reactant complex of the gas-phase protolysis MoH2(EtCp)2 + HCOOH → MoH(EtCp)2(HCOO) + H2, spin-zero state | ωB97X-D3(BJ) | H–H distance (bond formed in the reaction): 1.73 Å | bond order (Mayer) of the H-H bond created by the reaction: 0.04
gas-phase protonolysis TS for SiH2I2 + H2O2 → SiHI2OOH + H2, on the singlet surface | ωB97X-D3(BJ) | length of the forming H–H bond: 1.11 Å | Mayer bond order of the forming H-H bond: 0.35